Simulation summary

amorphous SiO2 with 4.1 OH per nm², band of the bend of OH bonded to Si (the highest in wavenumber of 4 such; one mode per cell) at the reacting site before the step O-H* + HfCl4 → O-HfCl3* + HCl, 1.5 nm² cell | r2SCAN+rVV10 (remark: such values missed their lab check in r2SCAN+rVV10; one small patch, and a learned potential made the glass) | harmonic wavenumber 1078 cm-1
clean (0001) surface of ruthenium, (cyclopentadienyl)tris(dimethylamido)hafnium adsorbed on a full inhibitor layer of (dimethylamino)trimethylsilane (bound by SiMe3(NMe2) → SiC5H14N* + ½ H2; 1.9 per nm²), less one molecule per cell,, 1.57 nm² cell | optB88-vdW//r2SCAN+rVV10 (remark: not checked against measurements) | molecular adsorption energy (negative if bound) -1.86 eV
InGaZnO₄ (amorphous, low density, 5.53 g/cm³), O atom (bonded to 1 In and 2 Ga; 3.46 Å from the defect) at an O vacancy holding one H (charge +1; as H on metal; the missing O was bonded to 2 In and 1 Zn; nearest metals In at 2.1 Å, In at 2.1 Å, Zn at 2.7 Å, Zn at 3.6 Å and Zn at 3.6 Å) | HSE06 on r2SCAN geometries (remark: such values missed their lab check; a learned potential made the glass) | quadrupole coupling C_Q of ¹⁷O 5.85 MHz
fluorinated monoclinic HfO₂(001) surface with 7.6 bridging F atoms per nm², Si atom (in C3H9Si; bonded to 3 C, and to O of the surface) of reacted SiMe3Cl (split into C3H9Si (on O) and Cl (on Hf)), coverage 0.95 per nm² | r2SCAN ΔSCF on r2SCAN+rVV10 geometries (remark: not checked against measurements; one of several forms of this termination; the surface is metastable, as it has a lower form; other products may be lower) | core-level Si 2p3/2 binding-energy shift (relative to Si bonded to 3 C and Cl in gaseous SiMe3Cl) -0.52 eV | initial-state part of the Si 2p3/2 shift (relative to Si bonded to 3 C and Cl in gaseous SiMe3Cl) 0.48 eV | final-state (screening) part of the Si 2p3/2 shift (relative to Si bonded to 3 C and Cl in gaseous SiMe3Cl) -1.00 eV
initially bare Si(100), with buckled dimers (p(2×2)), then modified (added HCl: 0.8 per nm²), recoil ejection of SiCl from the surface, kick along the outward normal to the group SiCl as a whole, which has 3 Si-Si bonds to the surface and whose Si lies 1.94 Å below the highest atom, 1.18 nm² cell at 0 K | r2SCAN molecular dynamics (remark: not checked against measurements) | outward kinetic energy left to the SiCl once it has escaped (estimated after a recoil of 9.184 eV) 0.03 eV
a 3-atom Au cluster on bare Ge(100), with buckled dimers (p(2×2)), unreacted with the surface | GGA-PBEsol (remark: the same calculation in r2SCAN+rVV10 missed its lab check; may include a change of the surface itself; an atom lies within the surface; rests on an intact structure that is metastable against reacting with the surface) | energy of the heaped or upright form less the flat-lying form 0.65 eV
pristine molybdenum (110) substrate, Cl atom (in ClW; bonded to W) of reacted WCl5 (split into ClW (on Mo) and 4 × Cl (on Mo)), coverage 0.89 per nm² | r2SCAN on r2SCAN+rVV10 geometries (remark: other products may be lower) | Bader charge of Cl (ground state) -0.59 e
clean β-Si₃N₄(0001) slab, F atom (bonded to Si of the surface) of reacted HF (split into F (on Si) and H (on N)), coverage 0.67 per nm² | PBEsol ΔSCF on r2SCAN+rVV10 geometries (remark: its lab check passed, but had no case like this; the surface is metastable, as it has a lower form; other products may be lower) | core-level F 1s binding energy (from the vacuum level of the adsorbate-free surface, calibrated to one measured line) 691.62 eV
unsupported (1̄11) nanosheet comprising 5 cationic layers of m-ZrO₂ (P21/c), with 4 HF taken up on each face per 44 Å² cell | one-shot HSE06 on r2SCAN+rVV10 orbitals and geometries (remark: not checked against measurements; sensitive to the arrangement of H; the k-mesh can miss a band edge) | electron affinity (from the bulk band edge, mean of both faces) 2.16 eV
Re diffusion in bulk fcc Ir | r²SCAN (remark: this method missed its lab check; not relaxed in its magnetic state) | activation energy including any defect formation 4.99 eV